Simulation summary

B₄SrY in P6/mmm, hexagonal
functional: r2SCAN
flat-surface absorptance averaged over the solar spectrum: 58 %
plasmonic quality factor −ε_1/ε_2 at 532 nm: 0.00
R at 532 nm: 34 %
daylight transmittance at a film thickness of 10 nm: 49 %
ΔR between polarizations at 532 nm: 5 points

Chevrel-phase HgMo₆S₈
functional: r2SCAN
flat-surface absorptance averaged over the solar spectrum: 58 %
daylight transmittance at a film thickness of 200 nm: 0.0 %
E_p,mid/E_p,max of the three principal plasma energies: 0.97
R at 555 nm: 41 %
plasmonic quality factor −ε_1/ε_2 at 555 nm: 0.00
ΔR between polarizations at 555 nm: 12 points